Simulation summary

With binary-encounter-Bethe (BEB) theory on Hartree-Fock orbitals with an ωB97M-V threshold, we obtain for gaseous CuO2 (name: copper dioxide) (remark: not checked against measurements; its ionization threshold is unsure; Hartree-Fock's electronic state may differ from DFT's; a ground state's spin is unsure) a total electron-impact ionization cross section at the peak of 5.42 Å² and an electron impact energy at maximum σ_ion of 109 eV. Calculations on gaseous NbOBr3 (name: tribromooxoniobium) with binary-encounter-Bethe (BEB) theory on Hartree-Fock orbitals with an ωB97M-V threshold (remark: not checked against measurements; Hartree-Fock's electronic state may differ from DFT's) yield a total electron-impact ionization cross section at the peak of 15.5 Å² and an electron impact energy at maximum σ_ion of 70 eV. With binary-encounter-Bethe (BEB) theory on Hartree-Fock orbitals with an ωB97M-V threshold, we obtain for gaseous WF5(NEt2) (name: (diethylamido)pentafluorotungsten) (remark: not checked against measurements; Hartree-Fock's electronic state may differ from DFT's) a total electron-impact ionization cross section at the peak of 18.9 Å² and an electron impact energy at maximum σ_ion of 100 eV. Calculations on gaseous CH2=CHCN (name: acrylonitrile) with binary-encounter-Bethe (BEB) theory on Hartree-Fock orbitals with an ωB97M-V threshold yield a total electron-impact ionization cross section at the peak of 7.29 Å². Calculations on gaseous SiH2F2 (name: difluorosilane) with binary-encounter-Bethe (BEB) theory on Hartree-Fock orbitals with an ωB97M-V threshold yield a total electron-impact ionization cross section at the peak of 4.92 Å². With binary-encounter-Bethe (BEB) theory on Hartree-Fock orbitals with an ωB97M-V threshold, we obtain for gaseous SiH2(OSiH3) (name: dihydrido(siloxo)silicon) (remark: not checked against measurements) a total electron-impact ionization cross section at the peak of 9.11 Å² and an electron impact energy at maximum σ_ion of 68 eV. Calculations on gaseous Mo(OMe) (name: methoxomolybdenum) with binary-encounter-Bethe (BEB) theory on Hartree-Fock orbitals with an ωB97M-V threshold (remark: not checked against measurements; Hartree-Fock's electronic state may differ from DFT's) yield a total electron-impact ionization cross section at the peak of 10.1 Å² and an electron impact energy at maximum σ_ion of 73 eV. With binary-encounter-Bethe (BEB) theory on Hartree-Fock orbitals with an ωB97M-V threshold, we obtain for gaseous RuBr (name: ruthenium monobromide) (remark: not checked against measurements; its ionization threshold is unsure; Hartree-Fock's electronic state may differ from DFT's) a total electron-impact ionization cross section at the peak of 10.6 Å² and an electron impact energy at maximum σ_ion of 64 eV. Calculations on gaseous Ga(SMe)3 (name: tris(methanethiolato)gallium) with binary-encounter-Bethe (BEB) theory on Hartree-Fock orbitals with an ωB97M-V threshold (remark: not checked against measurements) yield a total electron-impact ionization cross section at the peak of 22.5 Å² and an electron impact energy at maximum σ_ion of 67 eV. With binary-encounter-Bethe (BEB) theory on Hartree-Fock orbitals with an ωB97M-V threshold, we obtain for gaseous HfCl3(OMe) (name: trichloro(methoxo)hafnium) (remark: not checked against measurements; Hartree-Fock's electronic state may differ from DFT's) a total electron-impact ionization cross section at the peak of 16.4 Å² and an electron impact energy at maximum σ_ion of 76 eV. With binary-encounter-Bethe (BEB) theory on Hartree-Fock orbitals with an ωB97M-V threshold, we obtain for gaseous VCl3(NMe2) (name: trichloro(dimethylamido)vanadium) (remark: not checked against measurements; its ionization threshold is unsure; Hartree-Fock's electronic state may differ from DFT's) a total electron-impact ionization cross section at the peak of 19.3 Å² and an electron impact energy at maximum σ_ion of 75 eV. Calculations on gaseous BH2Br (name: bromoborane) with binary-encounter-Bethe (BEB) theory on Hartree-Fock orbitals with an ωB97M-V threshold (remark: not checked against measurements) yield a total electron-impact ionization cross section at the peak of 6.57 Å² and an electron impact energy at maximum σ_ion of 64 eV. Calculations on gaseous RuClBr3 (name: tribromochlororuthenium) with binary-encounter-Bethe (BEB) theory on Hartree-Fock orbitals with an ωB97M-V threshold (remark: not checked against measurements; Hartree-Fock's electronic state may differ from DFT's) yield a total electron-impact ionization cross section at the peak of 18.6 Å² and an electron impact energy at maximum σ_ion of 68 eV. With binary-encounter-Bethe (BEB) theory on Hartree-Fock orbitals with an ωB97M-V threshold, we obtain for gaseous SnH2(iPr) (name: dihydrido(isopropyl)tin) (remark: not checked against measurements) a total electron-impact ionization cross section at the peak of 13.2 Å² and an electron impact energy at maximum σ_ion of 65 eV. Calculations on gaseous SnO(OH)2 (name: dihydroxooxotin) with binary-encounter-Bethe (BEB) theory on Hartree-Fock orbitals with an ωB97M-V threshold (remark: not checked against measurements) yield a total electron-impact ionization cross section at the peak of 8.21 Å² and an electron impact energy at maximum σ_ion of 88 eV. With binary-encounter-Bethe (BEB) theory on Hartree-Fock orbitals with an ωB97M-V threshold, we obtain for gaseous Mo(O)H2 (name: dihydridooxomolybdenum) (remark: not checked against measurements; Hartree-Fock's electronic state may differ from DFT's) a total electron-impact ionization cross section at the peak of 6.59 Å² and an electron impact energy at maximum σ_ion of 78 eV. With binary-encounter-Bethe (BEB) theory on Hartree-Fock orbitals with an ωB97M-V threshold, we obtain for gaseous MoF5(NH2) (name: amidopentafluoromolybdenum) (remark: not checked against measurements; Hartree-Fock's electronic state may differ from DFT's) a total electron-impact ionization cross section at the peak of 10.0 Å² and an electron impact energy at maximum σ_ion of 118 eV. With binary-encounter-Bethe (BEB) theory on Hartree-Fock orbitals with an ωB97M-V threshold, we obtain for gaseous TaEtCl2 (name: dichloro(ethyl)tantalum) (remark: not checked against measurements; Hartree-Fock's electronic state may differ from DFT's; a ground state's spin is unsure) a total electron-impact ionization cross section at the peak of 16.4 Å² and an electron impact energy at maximum σ_ion of 70 eV. With binary-encounter-Bethe (BEB) theory on Hartree-Fock orbitals with an ωB97M-V threshold, we obtain for gaseous Ir(MeCp)2 (name: bis(methylcyclopentadienyl)iridium) (remark: not checked against measurements; Hartree-Fock's electronic state may differ from DFT's) a total electron-impact ionization cross section at the peak of 34.1 Å² and an electron impact energy at maximum σ_ion of 72 eV. Calculations on gaseous Si(NH3) (name: amminesilicon) with binary-encounter-Bethe (BEB) theory on Hartree-Fock orbitals with an ωB97M-V threshold (remark: not checked against measurements) yield a total electron-impact ionization cross section at the peak of 8.67 Å² and an electron impact energy at maximum σ_ion of 48 eV. Calculations on gaseous MoCl2(NH2) (name: amidodichloromolybdenum) with binary-encounter-Bethe (BEB) theory on Hartree-Fock orbitals with an ωB97M-V threshold (remark: not checked against measurements; Hartree-Fock's electronic state may differ from DFT's) yield a total electron-impact ionization cross section at the peak of 13.1 Å² and an electron impact energy at maximum σ_ion of 74 eV. Calculations on gaseous TiCp(OMe)3 (name: (cyclopentadienyl)trimethoxotitanium) with binary-encounter-Bethe (BEB) theory on Hartree-Fock orbitals with an ωB97M-V threshold (remark: not checked against measurements; Hartree-Fock's electronic state may differ from DFT's) yield a total electron-impact ionization cross section at the peak of 26.0 Å² and an electron impact energy at maximum σ_ion of 82 eV. With binary-encounter-Bethe (BEB) theory on Hartree-Fock orbitals with an ωB97M-V threshold, we obtain for gaseous HfHCl3 (name: trichlorohydridohafnium) (remark: not checked against measurements; Hartree-Fock's electronic state may differ from DFT's) a total electron-impact ionization cross section at the peak of 12.9 Å² and an electron impact energy at maximum σ_ion of 72 eV. Calculations on gaseous InEtCl2 (name: dichloro(ethyl)indium) with binary-encounter-Bethe (BEB) theory on Hartree-Fock orbitals with an ωB97M-V threshold (remark: not checked against measurements) yield a total electron-impact ionization cross section at the peak of 15.1 Å² and an electron impact energy at maximum σ_ion of 74 eV.